DFT results

GeSi₂O₆ in C222 (uniaxial [010] strain of +1.5%, laterally clamped) was studied in GGA-PBEsol, where its strain energy per atom equals 1.196 meV/atom and its uniaxial stress (+ tensile, − compressive) equals 2.205 GPa.
Al₂InSc₂N₅ in R3̄m (ε_[0001] = -1%, uniaxial) was studied in GGA-PBE, where its strain energy per atom equals 1.363 meV/atom and its uniaxial stress (+ tensile, − compressive) equals -4.098 GPa.
Within PBE+D3(BJ), ZrHf₂Se₆ in P3̄m1 ((0001) plane strained biaxially by +0.8%) is found to have a strain energy per atom of 1.242 meV/atom and a mean in-plane normal stress in the tension-positive convention of 1.067 GPa.
La2ZrTiO7 in Cmc21 (-2% uniaxial strain along [100]) was studied in GGA-PBEsol, where its strain energy per atom equals 2.500 meV/atom and its uniaxial stress (+ tensile, − compressive) equals -2.272 GPa.
3C-silicon carbide (ε_biax = +2% in the (111) plane, all other strains zero) was studied in GGA-PBEsol, where its strain energy per atom equals 14.80 meV/atom and its mean in-plane normal stress in the tension-positive convention equals 11.04 GPa.
cubic double perovskite MoCaBa₂O₆ ((001) plane strained biaxially by -3%) was studied in GGA-PBE, where its strain energy per atom equals 23.66 meV/atom and its mean in-plane normal stress in the tension-positive convention equals -8.663 GPa.
Zn₃Mg₄O₇ in R3̄m (uniaxial [0001] strain of +2.25%, laterally clamped) was studied in rigid-ion Morse (force field), where its strain energy per atom equals 4.716 meV/atom and its uniaxial stress (+ tensile, − compressive) equals 7.130 GPa.
Within PBE+D3(BJ), Sn5SbAs6 in Cm (+1% biaxial strain in the (100) plane) (remark: doubtful: it includes the strain energy of another functional's geometry) is found to have a strain energy per atom of 4.256 meV/atom.
L12 CuAu₃ (ε_[001] = +1%, uniaxial) was studied in EAM (force field), where its strain energy per atom equals 0.306 meV/atom and its uniaxial stress (+ tensile, − compressive) equals 0.634 GPa.
Within GGA-PBE, Sr2TiHfO6 in Amm2 (+1% biaxial strain in the (001) plane) is found to have a strain energy per atom of 2.319 meV/atom and a mean in-plane normal stress in the tension-positive convention of 2.945 GPa.
Within EAM (force field), CoPt3Ni2 in C2/m (+0.75% biaxial strain in the (001) plane) is found to have a strain energy per atom of 0.961 meV/atom and a mean in-plane normal stress in the tension-positive convention of 1.625 GPa.
NiPtCoMn in Pmm2 (ε_biax = +1% in the (100) plane, all other strains zero) was studied in SevenNet-0 (machine-learned potential), where its strain energy per atom equals 2.745 meV/atom and its mean in-plane normal stress in the tension-positive convention equals 3.396 GPa.
Within Stillinger-Weber (force field), Zn₂CdS₃ in R3 ((0001) plane strained biaxially by +2%) is found to have a strain energy per atom of 8.034 meV/atom and a mean in-plane normal stress in the tension-positive convention of 2.912 GPa.
Within Tersoff (force field), silicon dioxide in I4̄ ((110) plane strained biaxially by +1.5%) is found to have a strain energy per atom of 2.109 meV/atom and a mean in-plane normal stress in the tension-positive convention of 1.372 GPa.
ZnCoO₂ in Cm (ε_biax = -3% in the (001) plane, all other strains zero) was studied in MACE-MPA-0 (machine-learned potential), where its strain energy per atom equals 21.20 meV/atom and its mean in-plane normal stress in the tension-positive convention equals -9.645 GPa.
CoPdSbAs in Pmm2 (+1.2% biaxial strain in the (001) plane) was studied in PET-OMAD-S (machine-learned potential), where its strain energy per atom equals 2.241 meV/atom and its mean in-plane normal stress in the tension-positive convention equals 1.757 GPa.
Within CHGNet 0.3.0+D3(BJ) (machine-learned potential), InSc₂N₃ in P3̄m1 (ε_[0001] = +1%, uniaxial) is found to have a strain energy per atom of 0.516 meV/atom and a uniaxial stress (+ tensile, − compressive) of 1.450 GPa.
Within PET-OMAD-S+D3(BJ) (machine-learned potential), In₂Sc₃N₅ in R3̄m (uniaxial [0001] strain of +2%, laterally clamped) is found to have a strain energy per atom of 5.258 meV/atom and a uniaxial stress (+ tensile, − compressive) of 7.319 GPa.
Al₂LuLaO₆ in R32 ((0001) plane strained biaxially by -1.2%) was studied in PET-MAD-S 1.6 (machine-learned potential), where its strain energy per atom equals 4.521 meV/atom and its mean in-plane normal stress in the tension-positive convention equals -5.894 GPa.
ferric titanate in Cmc2₁ (ε_[100] = +3%, uniaxial) was studied in PET-OMat-S (machine-learned potential), where its strain energy per atom equals 5.025 meV/atom and its uniaxial stress (+ tensile, − compressive) equals 4.636 GPa.
Within GGA-PBEsol, Zn₂Na₂SiSe in P4mm (ε_biax = +3% in the (001) plane, all other strains zero) is found to have a strain energy per atom of 9.823 meV/atom and a mean in-plane normal stress in the tension-positive convention of 2.650 GPa.
Within PET-OMAD-S+D3(BJ) (machine-learned potential), mercury(I) bromide in I4/mmm ([110], [001] shear strain component = +1.12%) is found to have a strain energy per atom of 0.101 meV/atom and a stress in shear of 0.108 GPa.
Within MACE-MPA-0 (machine-learned potential), HfV2TiSi8 in Cm (-0.5% biaxial strain in the (001) plane) is found to have a strain energy per atom of 0.480 meV/atom and a mean in-plane normal stress in the tension-positive convention of -1.108 GPa.
ZnMgO₂ in P6̄m2 (uniaxial [0001] strain of +1.6%, laterally clamped) was studied in GGA-PBEsol, where its strain energy per atom equals 1.689 meV/atom and its uniaxial stress (+ tensile, − compressive) equals 3.253 GPa.